Calculated properties

According to HSE06 on r²SCAN geometries, an H atom (neighbours Ga at 1.61 Å (which has 3 O), Ga at 1.91 Å (4 O); nearest O at 2.31 and 2.47 Å) at an O vacancy with one H 4.1 Å away (charge 0; as H on metal; the missing O was bonded to 1 In and 2 Ga; the metals nearest to the vacant site are In at 1.7 Å, Ga at 2.3 Å, Zn at 2.3 Å, Zn at 3.8 Å and Ga at 3.8 Å) in low-density amorphous InGaZnO4 (4.75 g/cm³) (remark: a learned potential made the glass; this form is never the stable one in HSE06) has a net s spin on the atom (in its PAW sphere) of 0.003 electrons.

At the r2SCAN meta-GGA level, an H atom (neighbours Zn at 1.73 Å (which has 3 O), In at 2.06 Å (5 O); nearest O at 2.51 and 2.67 Å) at an O vacancy holding one H (charge 0; as H on metal; the missing O was bonded to 2 In and 2 Zn; nearest metals Zn at 1.9 Å, In at 2.0 Å, In at 2.0 Å, Zn at 2.3 Å and Zn at 3.1 Å) in amorphous In-Ga-Zn-O (In:Ga:Zn = 5:1:6) (remark: a learned potential made the glass; it may ionize in a larger cell; this form is never the stable one in HSE06) shows a net s spin on the atom (in its PAW sphere) of 0.025 electrons.